| Formula | Space group | Case | Theory | Density of states within about 0.4 eV of the Fermi level [states/eV per atom] |
|---|---|---|---|---|
| CaMoO3 | Pnma | Sb substituting for Mo, 1 in 8 | DFT-r2SCAN | 0.431 |